Relaxed structures from a DFT study of Mo on Nb's site at the 1/2⟨111⟩ edge dislocation in Nb (Im-3m)

They can include metastable forms and reference structures, such as a clean host or a free molecule. Learned potentials proposed many of the starting structures, and made any amorphous part.

The defect in the perfect supercell (MoNb215), relaxed in PBEsol with the first 40 atoms held:
216
Lattice="22.6749 0 0 11.3375 20.8283 4.0084 0 0 8.0168" pbc="T T T"
Nb 14.172 0 0
Nb 15.117 0 2.672
Nb 15.117 9.257 2.672
Nb 9.448 13.886 2.672
Nb 12.282 13.886 2.672
Nb 15.117 13.886 2.672
Nb 17.951 13.886 2.672
Nb 14.172 2.314 4.008
Nb 14.172 6.943 4.008
Nb 14.172 11.571 4.008
Nb 22.675 16.2 4.008
Nb 25.509 16.2 4.008
Nb 28.344 16.2 4.008
Nb 13.227 0 5.345
Nb 13.227 9.257 5.345
Nb 10.393 13.886 5.345
Nb 13.227 13.886 5.345
Nb 16.061 13.886 5.345
Nb 18.896 13.886 5.345
Nb 24.565 18.514 5.345
Nb 27.399 18.514 5.345
Nb 12.282 11.571 6.681
Nb 15.117 11.571 6.681
Nb 20.785 16.2 6.681
Nb 23.62 16.2 6.681
Nb 26.454 16.2 6.681
Nb 29.288 16.2 6.681
Nb 14.172 9.257 8.017
Nb 11.338 13.886 8.017
Nb 14.172 13.886 8.017
Nb 17.006 13.886 8.017
Nb 25.509 18.514 8.017
Nb 13.227 11.571 9.353
Nb 16.061 11.571 9.353
Nb 21.73 16.2 9.353
Nb 24.565 16.2 9.353
Nb 27.399 16.2 9.353
Nb 30.233 16.2 9.353
Nb 23.62 18.514 10.689
Nb 26.454 18.514 10.689
Nb 8.498 0.005 0.002
Nb 11.336 0.002 0
Nb 17.008 0.001 0
Nb 4.724 2.314 1.344
Nb 7.553 2.319 1.336
Nb 10.389 2.315 1.338
Nb 13.227 2.315 1.336
Nb 16.063 2.314 1.335
Nb 18.899 2.318 1.333
Nb 21.737 2.317 1.333
Nb 1.903 2.351 1.316
Nb 4.724 6.942 1.341
Nb 7.554 6.938 1.336
Nb 10.389 6.941 1.338
Nb 13.227 6.943 1.336
Nb 3.762 4.629 2.642
Nb 0.947 0.008 2.671
Nb 3.776 0.008 2.672
Nb 6.613 0.001 2.676
Nb 9.447 0.001 2.674
Nb 12.28 0.001 2.673
Nb 17.954 0.002 2.671
Nb 20.789 0.001 2.67
Nb 6.609 4.629 2.672
Nb 9.446 4.629 2.672
Nb 12.281 4.629 2.674
Nb 15.117 4.629 2.671
Nb 17.955 4.629 2.67
Nb 20.792 4.629 2.663
Nb 23.618 4.628 2.677
Nb 23.623 9.249 2.672
Nb 26.451 9.25 2.671
Nb 6.612 9.256 2.674
Nb 9.447 9.256 2.674
Nb 12.28 9.256 2.673
Nb 17.954 9.256 2.671
Nb 20.789 9.256 2.67
Nb 20.785 13.886 2.672
Nb 23.62 13.883 2.673
Nb 29.287 13.884 2.671
Nb 2.833 2.321 4.007
Nb 5.661 2.32 4.014
Nb 8.496 2.317 4.01
Nb 11.335 2.316 4.01
Nb 17.009 2.316 4.006
Nb 19.848 2.317 4.006
Nb 22.681 2.319 4.003
Nb 5.662 6.938 4.013
Nb 8.496 6.94 4.011
Nb 11.335 6.942 4.01
Nb 17.009 6.942 4.006
Nb 19.848 6.941 4.006
Nb 22.681 6.938 4.003
Nb 25.509 6.936 4.008
Nb 8.502 11.57 4.008
Nb 11.337 11.571 4.009
Nb 17.007 11.571 4.008
Nb 19.842 11.57 4.008
Nb 22.675 11.57 4.008
Nb 25.509 11.566 4.008
Nb 28.343 11.57 4.008
Nb 11.339 16.201 4.009
Nb 14.172 16.203 4.009
Nb 17.005 16.202 4.008
Nb 19.84 16.201 4.009
Nb 31.179 16.201 4.008
Nb 1.893 0.007 5.344
Nb 4.721 0.009 5.345
Nb 7.555 0.002 5.347
Nb 10.39 0.002 5.346
Nb 16.063 0.001 5.344
Nb 18.897 0.001 5.343
Nb 21.731 0.001 5.341
Nb 4.724 4.629 5.339
Nb 10.389 4.629 5.346
Nb 13.227 4.629 5.345
Nb 16.063 4.628 5.343
Nb 18.898 4.628 5.344
Nb 21.734 4.629 5.345
Nb 24.568 9.25 5.344
Nb 27.396 9.249 5.344
Nb 7.555 9.255 5.346
Nb 10.39 9.255 5.345
Nb 16.063 9.256 5.344
Nb 18.897 9.257 5.342
Nb 21.731 9.257 5.341
Nb 7.558 13.886 5.344
Nb 21.732 13.885 5.345
Nb 24.565 13.884 5.345
Nb 27.399 13.884 5.343
Nb 10.395 18.517 5.345
Nb 13.228 18.52 5.345
Nb 16.06 18.521 5.344
Nb 18.895 18.515 5.345
Nb 21.729 18.516 5.345
Nb 30.234 18.515 5.345
Nb 7.551 4.629 5.353
Nb 24.58 4.628 5.374
Nb 6.606 2.318 6.684
Nb 9.445 2.318 6.683
Nb 12.281 2.314 6.681
Nb 15.117 2.314 6.68
Nb 17.955 2.315 6.678
Nb 20.789 2.319 6.68
Nb 23.618 2.314 6.673
Nb 3.764 2.351 6.7
Nb 3.765 6.906 6.7
Nb 6.606 6.939 6.683
Nb 9.445 6.939 6.683
Nb 12.282 6.943 6.681
Nb 15.117 6.942 6.68
Nb 17.955 6.942 6.678
Nb 20.79 6.938 6.681
Nb 23.618 6.943 6.673
Nb 6.611 11.568 6.68
Nb 9.447 11.57 6.681
Nb 17.952 11.57 6.681
Nb 20.786 11.571 6.68
Nb 23.622 11.566 6.681
Nb 26.454 11.566 6.679
Nb 9.448 16.2 6.681
Nb 12.283 16.202 6.681
Nb 15.116 16.202 6.68
Nb 17.95 16.201 6.68
Nb 0.005 0.006 8.017
Nb 2.834 0.009 8.016
Nb 5.663 0.007 8.016
Nb 19.846 0.004 8.015
Mo 2.833 4.628 8.016
Nb 5.624 4.628 8.019
Nb 8.496 4.628 8.02
Nb 11.337 4.628 8.018
Nb 14.172 4.628 8.017
Nb 17.008 4.628 8.015
Nb 19.847 4.629 8.013
Nb 22.719 4.629 8.014
Nb 25.51 9.249 8.016
Nb 5.663 9.25 8.015
Nb 8.498 9.252 8.018
Nb 11.336 9.255 8.017
Nb 17.008 9.256 8.017
Nb 19.846 9.253 8.015
Nb 22.681 9.25 8.018
Nb 8.502 13.884 8.017
Nb 19.841 13.884 8.016
Nb 22.676 13.884 8.018
Nb 25.509 13.883 8.016
Nb 28.342 13.884 8.016
Nb 11.338 18.515 8.016
Nb 14.172 18.52 8.016
Nb 17.006 18.516 8.017
Nb 19.839 18.516 8.017
Nb 22.674 18.514 8.018
Nb 28.344 18.515 8.017
Nb 31.179 18.515 8.017
Nb 21.736 6.94 9.349
Nb 24.578 6.906 9.333
Nb 16.062 6.943 9.352
Nb 18.899 6.94 9.35
Nb 7.558 11.571 9.352
Nb 10.391 11.57 9.353
Nb 18.897 11.57 9.353
Nb 21.733 11.568 9.353
Nb 24.564 11.566 9.354
Nb 27.398 11.566 9.352
Nb 10.394 16.201 9.353
Nb 13.228 16.202 9.354
Nb 16.061 16.203 9.352
Nb 18.896 16.2 9.353
Nb 26.453 13.884 10.688
Nb 12.284 18.52 10.689
Nb 15.117 18.52 10.688
Nb 17.948 18.518 10.689
Nb 20.784 18.516 10.689
Nb 29.29 18.516 10.689
Nb 32.123 18.514 10.69
